First-principles data

With DFT (LDA), we obtain for a neutral Te vacancy (site 1 of 2) in Pb8S3SeTe4 [R-3m] (32-atom cell, from the pure elements) (remark: doubtful: it includes the strain energy of another functional's geometry) a defect formation energy of 2.49 eV.

Calculations on a substitutional aluminum impurity at the germanium site (Al_Ge) (site 2 of 7) in Sn3Ge7Si6 [Cm] (1 out of 14) with DFT-r2SCAN yield a density of states within about 0.4 eV of the Fermi level of 0.097 states/eV per atom.

With DFT-r2SCAN, we obtain for the neutral strontium self-interstitial (Sr_i) in Sr2MgAu3Al4 [P-4m2] (cell size N_atoms = 30) a density of states within about 0.4 eV of the Fermi level of 0.407 states/eV per atom.

With DFT-HSE06, we obtain for a substitutional cadmium impurity at the gallium site (Cd_Ga) (site 1 of 3) in La2Pt3InGa4 [C222] (1 out of 12) a substitution energy of 1.20 eV.

With MACE-MPA-0 (machine-learned potential), we obtain for a neutral In-on-Ga antisite (next to 1 As and 3 P) in In2GaP2As [Cm] (36-atom cell, from the pure elements) a defect formation energy of 0.22 eV.

With vdW-DF-C09, we obtain for In substituting for Sn in SnGe3 [I-42d] (1 in 8) a density of states within about 0.4 eV of the Fermi level of 0.136 states/eV per atom.

With WC, we obtain for PdAl3 [Pnma] a density of states within about 0.4 eV of the Fermi level of 0.265 states/eV per atom.

Calculations on KNa2CrO4 [I-42m] with DFT-r2SCAN yield a lattice constant a of 5.737 Å and a lattice constant c of 7.155 Å.

With B1WC, we obtain for V substituting for Hf in HfO2 [P42/nmc] (25% V) a calculated widest gap near the Fermi level of 2.088 eV, a calculated gap between filled and empty levels of 2.088 eV, a net spin moment of the cell of 1 μB and a largest spin moment on one atom of 0.937 μB. Experiment gives undoped HfO2 (phase not stated) a band gap of 5.8 eV (approximate value).

Calculations on the (001) surface plane of Tl2ReCl2Br4 [C2/m] (5.9 Å thin film) with DFT-HSE06 (remark: not the ground state) yield a surface energy of 0.03 J/m2.

Calculations on a freestanding sheet of NiSe [P-3m1] (thickness 1 layer) with r2SCAN+rVV10 yield a density of states within about 0.2 eV of the Fermi level of 0.743 states/eV per atom.

Calculations on a substitutional lithium impurity at the gold site (Li_Au) in YAuSi [P31m] (1 out of 9) with DFT-r2SCAN yield a substitution energy of 0.23 eV.

With AM05, we obtain for Pb substituting for V in scheelite-type ScVO4 [I41/a] (25% Pb) a net spin moment of the cell of 1 μB and a largest spin moment on one atom of 0.152 μB.

With DFT-r2SCAN, we obtain for a neutral chlorine vacancy (V_Cl) in RbLi2YCl6 [R-3] (cell size N_atoms = 40) a net spin moment of the cell of 1 μB and a largest spin moment on one atom of 0.162 μB.

With DFT-HSE06, we obtain for a substitutional copper impurity at the manganese site (Cu_Mn) in MnIn2S2Se2 [Cm] (1 out of 4) a density of states within about 0.4 eV of the Fermi level of 0.019 states/eV per atom, a net spin moment of the cell of 4 μB and a largest spin moment on one atom of 4.406 μB.

With r2SCAN+SOC, we obtain for In2AlGa3P4As2 [C2] a mean electron mass of 0.11 m_e.

With DFT-HSE06, we obtain for a neutral Ca vacancy in CaLaRh4In2 [P-6m2] (32-atom cell) a density of states within about 0.4 eV of the Fermi level of 0.515 states/eV per atom.

With WC, we obtain for a substitutional antimony impurity at the germanium site (Sb_Ge) in BaAu3Ge [C2/m] (1 out of 6) a density of states within about 0.4 eV of the Fermi level of 0.381 states/eV per atom.

Calculations on FePt2Pd2Ni3 [P2/m] with r2SCAN+rVV10 yield a density of states within about 0.4 eV of the Fermi level of 0.762 states/eV per atom, a spin polarisation near the Fermi level of -57.99 % and a largest spin moment on one atom of 3.344 μB.

Calculations on a neutral cadmium-on-tellurium antisite defect (Cd_Te) in Cd3S2Te [P3m1] (cell size N_atoms = 24) with DFT (LDA) yield a largest spin moment on one atom of 0.000 μB.

Calculations on the (10-10) surface of Sc2Rh3Ga [P-3m1] (3.8 Å film) with r2SCAN+SOC yield a work function of 3.95 eV.

Calculations on a neutral Zn vacancy (site 2 of 3) in MgLa2Cu3Zn4 [P-4m2] (40-atom cell) with DFT-r2SCAN yield a density of states within about 0.4 eV of the Fermi level of 0.676 states/eV per atom.

With DFT (LDA), we obtain for SrRhO4 [C2/c] (remark: doubtful: it includes the strain energy of another functional's geometry) an energy of formation of -1.68 eV/atom.

Calculations on Ti3Mo2Pt [P4/mmm] with rev-vdW-DF2 yield a density of states within about 0.4 eV of the Fermi level of 0.990 states/eV per atom.